Calculated properties

thallium arsenic selenide (R3m, No. 160) | HSE06 | computed band gap 1.3 eV; vs observed: band gap = 1.3 eV
4H-SiC crystal grown in hydrogen (10^−1 bar, 1700 °C, anion share 1) with Al incorporated at 10^20.24 cm⁻³ and then heat-treated at 1200 °C | Our DFT code (r²SCAN) (remark: hydrogen from H2 or its compound with the anion, whichever gives it the lower chemical potential; in holes, at the solubility limit) | log10 of the doping limit in cm⁻³ 19.73
WSe2 doped to 10^20.6 cm⁻³ with tantalum and grown at 950 °C with the anion chemical potential a fraction 0.3 of the way from the anion-poor to the anion-rich limit | VASP (PBEsol) (remark: an upper limit) | decimal logarithm of the compensation charge density in cm⁻³ 12
ordered Na0.5Li0.5AlO2 (R-3m, No. 166) | r2SCAN | volume per atom 9 Å³/atom
Ca in 250 nm of Ga18In18N36, doped to 1e17 cm⁻³ | HSE06 with charge correction, band edges from PBE+U corrected to HSE06 | trap level above the valence band edge 0.5292 eV
Mg4Rh7P6 (Im-3m) | r2SCAN | enthalpy of formation -0.8 eV/atom
KSiBO4 (P-6) | HSE06 | computed band gap 7.0 eV
AlPbBa3F5 (R-3m, No. 166) | r2SCAN | magnetic moment 0.0 μB/atom